{"compound": "Ru(0001) (clean surface)", "system": "(1,3-cyclohexadiene)(p-cymene)ruthenium adsorbed on a full inhibitor layer of (dimethylamino)trimethylsilane (bound by SiMe3(NMe2) → SiC5H14N* + ½ H2; 1.9 per nm²), cell footprint 1.57 nm², gas pressure set to 10 Pa", "method": "transition-state theory on optB88-vdW//r2SCAN+rVV10", "remark": "not checked against measurements; with estimated vibrations", "log10 of the equilibrium fractional coverage by the intact molecule at 250 °C, ignoring reactions": -8.6}
{"compound": "NH₂/NH-terminated β-Si₃N₄(0001) with 6.0 NH₂ nm⁻² and 6.0 NH nm⁻²", "system": "Zn atom (bonded to 2 C, and to N of the surface) of intact adsorbed ZnMe2, surface concentration Γ = 0.67 nm⁻²", "method": "r2SCAN ΔSCF on r2SCAN+rVV10 geometries", "remark": "not checked against measurements", "core-level Zn 2p3/2 binding-energy shift (relative to Zn bonded to 2 C in gaseous ZnMe2) [eV]": -3.21, "initial-state part of the Zn 2p3/2 shift (relative to Zn bonded to 2 C in gaseous ZnMe2) [eV]": -1.96, "final-state (screening) part of the Zn 2p3/2 shift (relative to Zn bonded to 2 C in gaseous ZnMe2) [eV]": -1.25}
{"compound": "HfO₂ (hafnium(IV) oxide)", "space_group": "Pca2₁", "system": "Vac_Hf defect, charge -1, spin 1/2, about C1 symmetry, nucleus: Hf with 7 O at 2.08 to 2.29 Å, 2.97 Å from the atom with the most spin", "method": "PBEsol on HSE06 geometries", "remark": "the state is in doubt; the electron may be partly the host's own; the isotropic part lacks core polarization", "¹⁷⁷Hf isotropic hyperfine parameter a_iso [MHz]": 27.2, "b(¹⁷⁷Hf) in A∥ = a + 2b [MHz]": 4.43}
{"compound": "Cu(cyclo[CH₂CH₂CHCHCH₂CHCHCH]) adsorbed on Cu(111)", "method": "r2SCAN+rVV10//rev-vdW-DF2", "remark": "the same calculation in rev-vdW-DF2 missed its lab check", "E_f [reference phases: Cu(s), CH₄(g), H₂(g)] [eV]": 9.37}
{"compound": "amorphous SiO₂ with 4.1 OH/nm²", "system": "band of the antisymmetric Si-O stretch of OH bonded to Si (mixed with the bend of OH bonded to Si; motion of the slab's own bonds; one mode per cell) at the reacting site after the step O-H* + SiMe3Cl → O-SiMe3* + HCl, 1.5 nm² surface cell", "method": "GGA-PBEsol", "remark": "not checked against measurements; one small patch, and a learned potential made the glass; the product may have lower forms; rough, from few k-points", "IR intensity per cell summed over both in-plane directions [km/mol]": 180}
{"compound": "amorphous InGaZnO4 of low density (5.53 g/cm³)", "method": "HISS", "remark": "a learned potential made the glass; larger cells give narrower gaps", "calculated band gap counting localized tail states as band states [eV]": 3.42}
{"compound": "reaction SiCl₂(NH₂)(g) + e⁻ → SiCl₂(g) + NH₂⁻(g)", "method": "r2SCAN-D4//ωB97X-D3(BJ)", "remark": "not checked against measurements", "thermochemical threshold at 0 K [eV]": 2.36}
{"compound": "gaseous c-C4F8", "system": "name: octafluorocyclobutane", "method": "binary-encounter-Bethe (BEB) theory on Hartree-Fock orbitals with an ωB97M-V threshold", "remark": "not checked against measurements; its ionization threshold is unsure", "100 eV total electron ionisation (EI) cross-section [Å²]": 12.1, "200 eV total electron ionisation (EI) cross-section [Å²]": 11.6, "500 eV total electron ionisation (EI) cross-section [Å²]": 7.89, "1000 eV total electron ionisation (EI) cross-section [Å²]": 5.09}
{"compound": "SiH2Cl2 adsorbed on Mo(110), with half a layer of O in threefold hollows (2×1)", "system": "coverage 0.89 per nm², intact", "method": "r2SCAN+rVV10", "remark": "not checked against measurements; at best metastable, as a reacted form is lower in r2SCAN+rVV10", "Ead (negative values indicate attraction to the surface) [eV]": -0.57}
{"compound": "amorphous Al₂O₃ with 7.2 OH/nm²", "system": "bis(tert-butylimido)bis(dimethylamido)molybdenum adsorbed on a full inhibitor layer of butylphosphonic acid (bound by BuPO3H2 + OH* → PC4H10O3* + H2O; 5.4 per nm²), surface cell area 1.11 nm²", "method": "HSE06-D3(BJ)//r2SCAN+rVV10", "remark": "not checked against measurements; crowded by its periodic images; one patch of a glass that a learned potential made; the reference layer relaxed to a lower form; the slab has a lower form", "adsorption energy of the intact molecule, negative when bound [eV]": -0.80}
{"compound": "TiN (titanium(III) nitride)", "space_group": "Fm3̄m", "system": "nickel on the titanium sublattice at the γus configuration for (110) slip by 1/2[11̄0]", "method": "RPBE on r2SCAN geometries", "remark": "not checked against measurements; the reference site may not be converged; the guest's magnetic state differs between sites", "E_seg at the site nearest the fault plane, negative for binding [eV]": -1.013}
{"compound": "c-elemental silicon", "system": "Nᵢ–Se_Si center, charge +1, Cs symmetry, local vibrational mode: the highest of 3", "method": "r²SCAN", "harm. freq. [1/cm]": 1042, "vibrational wavenumber in the harmonic approximation using a cell with 64 sites and a single k point [1/cm]": 1046, "harmonic vibrational frequency with the defect's ¹⁴N replaced by ¹⁵N [1/cm]": 1013}
{"compound": "step in which adsorbed Co(CH₃)Cl and adsorbed H react to give adsorbed CoCl and adsorbed CH₄ on Co(0001)", "method": "harmonic transition-state theory on r2SCAN+rVV10//rev-vdW-DF2", "remark": "the same calculation in rev-vdW-DF2 missed its lab check on barriers; the saddle is only one stage's, and another may be higher; DFT didn't follow the whole path", "base-10 logarithm of the per-site forward rate constant in s⁻¹ at 200 °C and unit coverages": 4.0, "base-10 logarithm of the per-site forward rate constant in s⁻¹ at 300 °C and unit coverages": 5.8, "base-10 logarithm of the per-site forward rate constant in s⁻¹ at 400 °C and unit coverages": 7.0, "log10 kb (s⁻¹ per site, unit coverages) at 300 °C": 5.0}
{"compound": "4H-SiC (P63mc) with P on 1.56% of the C sites (7.6×10²⁰ cm⁻³)", "system": "periodic array of neutral dopants, site beside 4 Si (hexagonal), at the undoped r2SCAN lattice, site symmetry 3m, no spin-orbit coupling", "method": "HSE06 on r2SCAN geometries", "remark": "this method missed its lab check; another form is close in energy, and other methods may prefer it", "cc component of the optical mass tensor for undoped host bands rigidly filled to the same electron density [m₀]": 0.559, "optical effective mass perpendicular to the c axis (undoped host, rigid bands, same electron concentration) [m₀]": 0.364}
{"compound": "amorphous 10:1:1 indium-gallium-zinc oxide", "system": "In atom (with a share of the trapped electrons; neighbours O at 2.10, 2.12, 2.20, 2.30 and 2.39 Å; nearest metal In at 3.15 Å; 2.09 Å from the defect) at an O vacancy (charge 0; the missing O was bonded to 3 In; nearest metals In at 1.7 Å, In at 2.1 Å, In at 2.1 Å, In at 3.1 Å and In at 3.6 Å)", "method": "r²SCAN", "remark": "such values missed their lab check, which had only other elements; a learned potential made the glass; the sign means little, as η is near 1", "¹¹⁵In C_Q [MHz]": -162, "quadrupolar asymmetry parameter ηQ": 0.94}
{"compound": "Ru2Si", "space_group": "Pnma", "system": "off-center O on Ru's site, the 4c Ru site whose nearest neighbor is Si at 2.44 Å", "method": "r²SCAN", "remark": "another form has nearly the same energy", "relaxation volume in a 192-site supercell [Å^3]": 1.2, "shortest defect–Si distance [Å]": 1.70, "displacement of the O defect atom from its site center [Å]": 1.20, "Bader net charge of the oxygen atom forming the defect [e]": -1.30}